First-principles data

formula & symmetry & system & method & RMS displacement of Au along one axis at 298 K (r2SCAN) [Å] \\
\hline
LaAuAl3 & I4mm & element: Au & r2SCAN, harmonic & 0.082 \\
LaAuO3 & Pbcm & element: Au & r2SCAN, harmonic & 0.068 \\